an extra Li atom in amorphous Na2Si2O5, Fermi level at mid-gap
functional: PBEsol on r²SCAN geometries
remark: not checked against measurements; a learned potential made the glass
most stable charge state: 1 e

GaAs (F-43m), C substituting for Ga at an undissociated screw dislocation, Burgers vector 1/2⟨110⟩, line along ⟨110⟩, core structure: glide set, reconstructed with a double period, one defect per 16.0 Å of line
functional: HSE06 on r²SCAN geometries
remark: not checked against measurements
most stable charge state (at the core, Fermi level at mid-gap): 1 e
most stable charge state (in the bulk, Fermi level at mid-gap): 1 e
transition level above the bulk valence band (+1/-1, at the core): 0.72 eV
transition level above the bulk valence band (+1/0, in the bulk): 1.20 eV
transition level above the bulk valence band (0/-1, in the bulk): 1.21 eV

Zn dissolved interstitially in low-k organosilicate glass (SiCOH) with two CH3 groups for every three Si, Fermi level at mid-gap
functional: DD-PBE0 on r²SCAN geometries
remark: not checked against measurements; the glass is a bond-switching model; no lower charge was tried
most stable charge state: 0.00 e

added Mo atom in a-GeSe<sub>2</sub>, Fermi level at mid-gap
functional: DFT-r2SCAN
remark: not checked against measurements; a learned potential made the glass; no lower charge was tried; the guest binds to a flaw of the glass in some cells
most stable charge state: 0.00 e

excess Li atom in BPSG with B:P:Si = 3:2:14, Fermi level at mid-gap
functional: DD-PBE0 on r²SCAN geometries
remark: not checked against measurements; the glass is a bond-switching model
most stable charge state: 1 e

Si (Fd-3m), interstitial N at the perfect screw dislocation, Burgers vector 1/2⟨110⟩, line along ⟨110⟩, core structure: glide set, reconstructed with a double period, one defect per 15.4 Å of line
functional: HSE06 on r²SCAN geometries
remark: not checked against measurements
most stable charge state (at the core, Fermi level at mid-gap): 0.00 e
most stable charge state (in the bulk, Fermi level at mid-gap): 0.00 e
transition level above the bulk valence band (+1/0, at the core): 0.35 eV
transition level above the bulk valence band (0/-1, at the core): 0.77 eV
transition level above the bulk valence band (+1/0, in the bulk): 0.52 eV
transition level above the bulk valence band (0/-1, in the bulk): 0.87 eV

an extra Cu atom in hydrogenated amorphous silicon carbonitride (SiCN:H) with 21% H, Fermi level at mid-gap
functional: DD-PBE0 on r²SCAN geometries
remark: not checked against measurements; the glass is a bond-switching model; charge or spin leaves the guest in some cells; the guest binds to a flaw of the glass in some cells
most stable charge state: 0.00 e

added K atom in a-Al<sub>3</sub>O<sub>3</sub>N, Fermi level at mid-gap
functional: DFT-r2SCAN
remark: not checked against measurements; a learned potential made the glass
most stable charge state: 1 e

added Ag atom in a-As<sub>2</sub>Se<sub>3</sub>, Fermi level at mid-gap
functional: r²SCAN+rVV10 on r²SCAN geometries
remark: the same calculation in r2SCAN missed its lab check; a learned potential made the glass; no lower charge was tried; the guest binds to a flaw of the glass in some cells
most stable charge state: -1 e

Ru_i in a-SiOCN:H (11% H), Fermi level at mid-gap
functional: DD-PBE0 on r²SCAN geometries
remark: not checked against measurements; the glass is a bond-switching model
most stable charge state: 0.00 e

added sodium atom in amorphous SiOₓ at x = 1.75, Fermi level at mid-gap
functional: PBEsol on r²SCAN geometries
remark: not checked against measurements; the glass is a bond-switching model
most stable charge state: 1 e

added Zn atom in a-In<sub>2</sub>O<sub>3</sub>, Fermi level at mid-gap
functional: HSE06 on r²SCAN geometries
remark: not checked against measurements; a learned potential made the glass
most stable charge state: 2 e

Mo dissolved interstitially in low-k organosilicate glass (SiCOH) with two CH3 groups for every three Si, Fermi level at mid-gap
functional: r²SCAN+rVV10 on r²SCAN geometries
remark: not checked against measurements; the glass is a bond-switching model; a higher charge may be more stable
most stable charge state: 1 e

added In atom in a-Al<sub>2</sub>O<sub>3</sub>, Fermi level at mid-gap
functional: r²SCAN+rVV10 on r²SCAN geometries
remark: not checked against measurements; a learned potential made the glass
most stable charge state: 1 e

one Mg interstitial in organosilicate glass (SiCOH) with one CH3 per Si, Fermi level at mid-gap
functional: DD-PBE0 on r²SCAN geometries
remark: not checked against measurements; the glass is a bond-switching model
most stable charge state: 2 e

added Li atom in a-SiO<sub>2</sub>, Fermi level at mid-gap
functional: HSE06 on r²SCAN geometries
remark: not checked against measurements; a learned potential made the glass
most stable charge state: 1 e

an extra Cu atom in amorphous AlN, Fermi level at mid-gap
functional: DD-PBE0 on r²SCAN geometries
remark: not checked against measurements; a learned potential made the glass
most stable charge state: 1 e

an extra In atom in amorphous SiBCN with 8% H, Fermi level at mid-gap
functional: r²SCAN+rVV10 on r²SCAN geometries
remark: not checked against measurements; the glass is a bond-switching model; the guest binds to a flaw of the glass in some cells
most stable charge state: 1 e

added Al atom in a-Na<sub>2</sub>Si<sub>2</sub>O<sub>5</sub>, Fermi level at mid-gap
functional: r²SCAN+rVV10 on r²SCAN geometries
remark: not checked against measurements; a learned potential made the glass
most stable charge state: 3 e

an extra Cu atom in amorphous La2Hf2O7, Fermi level at mid-gap
functional: DD-PBE0 on r²SCAN geometries
remark: not checked against measurements; a learned potential made the glass
most stable charge state: 1 e

single Na impurity atom in glassy SiO<sub>2</sub> with 1 OH group to 6 Si, Fermi level at mid-gap
functional: PBEsol on r²SCAN geometries
remark: not checked against measurements; the glass is a bond-switching model
most stable charge state: 1 e

GaN (P6<sub>3</sub>mc), P_N at an (a+c)-type threading mixed dislocation, Burgers vector 1/3⟨11-23⟩, line along [0001], glide plane (1-100), lowest core structure found, one defect per 10.4 Å of line
functional: HSE06 on r²SCAN geometries
remark: not checked against measurements
most stable charge state (at the core, Fermi level at mid-gap): 0.00 e
most stable charge state (in the bulk, Fermi level at mid-gap): 0.00 e
transition level above the bulk valence band (+2/0, at the core): 1.40 eV
transition level above the bulk valence band (+1/0, in the bulk): 0.04 eV

an extra Li atom in silicon-rich hydrogenated amorphous silicon nitride (SiN:H) with 13% H, Fermi level at mid-gap
functional: HSE06 on r²SCAN geometries
remark: not checked against measurements; the glass is a bond-switching model
most stable charge state: 1 e

added La atom in a-Ga<sub>2</sub>O<sub>3</sub>, Fermi level at mid-gap
functional: DD-PBE0 on r²SCAN geometries
remark: not checked against measurements; a learned potential made the glass
most stable charge state: 3 e

added Cu atom in a-SiN:H (H content 20 at.%), Fermi level at mid-gap
functional: PBEsol on r²SCAN geometries
remark: not checked against measurements; the glass is a bond-switching model; the guest binds to a flaw of the glass in some cells
most stable charge state: 1 e

excess Cu atom dissolved in P-doped SiO2 glass with P:Si of 1:8, Fermi level at mid-gap
functional: DD-PBE0 on r²SCAN geometries
remark: not checked against measurements; the glass is a bond-switching model
most stable charge state: 1 e

Co interstitial in hydrogenated amorphous silicon carbonitride (a-SiCN:H, 39 at.% H), Fermi level at mid-gap
functional: DD-PBE0 on r²SCAN geometries
remark: not checked against measurements; the glass is a bond-switching model
most stable charge state: 1 e

an extra In atom in borosilicate glass with four B to 15 Si, Fermi level at mid-gap
functional: r²SCAN+rVV10 on r²SCAN geometries
remark: not checked against measurements; the glass is a bond-switching model
most stable charge state: 1 e

added Mn atom in a-SiO<sub>2</sub>, Fermi level at mid-gap
functional: PBEsol on r²SCAN geometries
remark: not checked against measurements; a learned potential made the glass
most stable charge state: 2 e

added Li atom in a-CaMgSi<sub>2</sub>O<sub>6</sub>, Fermi level at mid-gap
functional: DFT-r2SCAN
remark: not checked against measurements; a learned potential made the glass
most stable charge state: 1 e

added Cu atom in a-Al<sub>2</sub>SiO<sub>5</sub>, Fermi level at mid-gap
functional: DFT-r2SCAN
remark: not checked against measurements; a learned potential made the glass
most stable charge state: 1 e

added Mg atom in a-InGaZnO<sub>4</sub>, Fermi level at mid-gap
functional: DD-PBE0 on r²SCAN geometries
remark: not checked against measurements; a learned potential made the glass
most stable charge state: 2 e